Calculated properties

According to r2SCAN + a Boltzmann size-effect model, B19 AuCd in Pmma ((100) top surface, current in that plane and perpendicular to [010], single crystal with fully diffuse surfaces) (remark: not checked against measurements; its bulk resistivity comes from a calculation that missed its lab check) has a thin-film resistivity at 295 K and 5 nm thickness of 17.1 μΩ·cm, a thin-film resistivity at 295 K and 10 nm thickness of 12.9 μΩ·cm and a thin-film resistivity at 295 K and 20 nm thickness of 10.5 μΩ·cm.
At the r2SCAN+rVV10 level, a freestanding (011)-oriented HfO2 thin film 8 cation layers thick, cut from the ferroelectric orthorhombic Pca2_1 phase (polar axis c, at -3% biaxial strain, with 1 × (OH⁻ added on the positive face and H⁺ added on the negative face) per 35 Å² cell) (remark: not checked against measurements; it may have no barrier to the lower form; only metastable) shows a percent change in the distance between cation planes 7 and 8 with respect to the bulk (counting from the positively polarized surface) of -7.3 %.